First-principles data

When MgPt (space group P213) (-1% biaxial strain in the (001) plane) is calculated with DFT-PBE, the DOS near EF (about ±0.2 eV) is 0.405 states/eV per atom, the strain energy is 1.529 meV/atom and the average in-plane stress (σxx + σyy)/2 (tensile > 0) is -1.522 GPa.